DFT results

At the HSE06 level, interstitial O near the interface of SiO2 on Si0.75Ge0.25(001) strained to Si (0.9 Å into the Si0.75Ge0.25 from interface 2, bonded to 2 Si at charge 0) (remark: one site in one model; shallow levels aren't counted; the defect moves or rebonds away from this site) shows a stable charge across the gap of Si0.75Ge0.25 of 0.00 e.